Simulation summary

crystal & space group & case & measured & method & remark & result \\
\hline
Mg$_8$La (110) & I4/mmm & 6.8 Å film & - & LDA & doubtful: it includes the strain energy of another functional's geometry & surface energy per unit area 0.78 J m-2 \\
YbCuAs$_2$ (100) & P4/nmm & 5.8 Å film & - & HSE06 & - & computed band-gap energy 0.00 eV \\
HfZr$_3$N$_2$ & Cmmm & tin at the hafnium position (SnHf), 1 in 4 & - & PBEsol & - & electronic density of states near the Fermi level (within about 0.4 eV) 0.492 states/eV per atom \\
Zn$_4$S$_2$SeTe & P3m1 & neutral missing sulfur atom (VS) (site 1 of 4), 48-atom cell & - & HSE06 & - & computed widest DOS gap near the Fermi level E$_F$ 0.993 eV; computed energy gap between occupied and unoccupied states 0.993 eV \\
HfZr$_5$N$_6$ & P$\bar{6}$m2 & lead at the zirconium position (PbZr) (site 1 of 3), 1 in 20 & - & PBEsol & - & substitution energy 7.12 eV \\
Nb14MoRh & P4/mmm & Zr substituting for Nb (site 1 of 5), 1 in 28 & - & PBEsol & - & substitution energy 0.38 eV \\
Ag$_2$FeGeSe$_4$ & Pmn2$_1$ & - & - & PBE0 & - & computed widest DOS gap near the Fermi level E$_F$ 1.816 eV; computed energy gap between occupied and unoccupied states 1.816 eV; largest on-site spin moment 3.431 μB \\
BaGeAs$_2$ (110) & I$\bar{4}$2d & 7.9 Å film & - & HSE06 & - & ionization potential (IP) 4.16 eV \\
fluorite-type PtAl2 & Fm-3m & Sb substituting for Pt, 1 in 16 & - & optB88-vdW & - & electronic density of states near the Fermi level (within about 0.4 eV) 0.360 states/eV per atom \\
Ga$_3$Al$_2$P$_4$Sb (11$\bar{2}$0) & R3m & 5.9 Å film & - & PBEsol & - & surface energy per unit area 0.81 J m-2 \\
ScHfPtPd & F$\bar{4}$3m & - & - & HSE06 & - & electronic density of states near the Fermi level (within about 0.4 eV) 0.592 states/eV per atom \\
Ga$_4$SiO$_8$ & C2/m & - & - & HSE06 & - & E$_{form}$ -2.12 eV per atom \\
KCu$_2$BiCl$_6$ & P$\bar{1}$ & neutral missing copper atom (VCu), 30-atom cell & - & HSE06 & - & computed widest DOS gap near the Fermi level E$_F$ 3.115 eV; computed energy gap between occupied and unoccupied states 0.074 eV; net magnetic moment of the simulation cell (spin only) 1 μB; largest on-site spin moment 0.321 μB \\
wadsleyite (dimagnesium silicate) & - & indium at the magnesium position (InMg) (site 1 of 3), 1 in 8 & undoped Mg2SiO4 (forsterite, Pnma): band gap 8.8 eV & PBEsol & - & computed widest DOS gap near the Fermi level E$_F$ 3.224 eV; computed energy gap between occupied and unoccupied states 0.000 eV \\
Nb$_2$Ti$_3$C$_5$ & R$\bar{3}$m & neutral missing carbon atom (VC) (site 1 of 3), 40-atom cell, from the pure elements & - & PBEsol & - & defect formation energy 0.75 eV \\
YCuBC (100) & P4/nmm & 8.9 Å film & - & PBEsol & - & workfunction 3.70 eV \\
BaLaNO & Pmc2$_1$ & neutral missing nitrogen atom (VN), 32-atom cell & - & vdW-DF-C09 & - & net magnetic moment of the simulation cell (spin only) 1 μB; largest on-site spin moment 0.135 μB \\
Ca$_3$Pt$_7$Zn$_2$ & C2/m & - & - & r²SCAN & - & a 9.464 Å; b-axis length 5.465 Å; length of lattice vector c 8.989 Å \\
MgPt$_2$Zn$_2$Ga$_2$ & R$\bar{3}$m & nickel at the platinum position (NiPt), 1 in 8 & - & PBEsol & - & electronic density of states near the Fermi level (within about 0.4 eV) 0.271 states/eV per atom \\
Cu$_7$Zn$_2$Ga$_2$ (010) & Imm2 & 5.4 Å film & - & MS-B86bl & - & workfunction 4.27 eV \\
Pb$_4$O$_2$SBr$_2$ & C2/m & sheet, 1 layer & - & r2SCAN+rVV10 & - & electron effective mass 0.35 m₀ \\
IrPt$_2$ & P$\bar{3}$m1 & - & - & LDA & - & electronic density of states near the Fermi level (within about 0.4 eV) 1.402 states/eV per atom \\
PtSnSe & Pca2$_1$ & - & - & r²SCAN & doubtful: it includes the strain energy of another functional's geometry & E$_{form}$ -0.64 eV per atom \\
MgLaSn & P31m & neutral tin interstitial (Sn$_{i}$), 27-atom cell & - & r2SCAN+D3(BJ)-ATM+SOC & - & electronic density of states near the Fermi level (within about 0.4 eV) 0.530 states/eV per atom \\